{"compound": "Ti2NiSi", "space_group": "I-4m2", "system": "on the lattice of Mn2NiSi", "method": "revPBE", "total magnetic moment per atom [μB per atom]": 0.00}